| Formula | Space group | Method | Sommerfeld coefficient γ in r2SCAN, with any correction for spin-orbit coupling [mJ/(mol K²)] | Superconducting temperature by anisotropic Eliashberg theory in r2SCAN, with any correction for spin-orbit coupling [K] | Electron-phonon coupling λ | Superconducting temperature by isotropic Eliashberg theory in r2SCAN, with any correction for spin-orbit coupling [K] | Spread of the superconducting gap over the Fermi surface in r2SCAN, with any correction for spin-orbit coupling [%] | London penetration depth without defects in r2SCAN, with any correction for spin-orbit coupling [nm] |
|---|---|---|---|---|---|---|---|---|
| Ta4N5 | I4/m, tetragonal | Eliashberg theory (on r²SCAN's linear response, with PBEsol's spin-orbit correction) | 8.57 | 12.4 | 1.489 | 11.6 | 77 | 59 |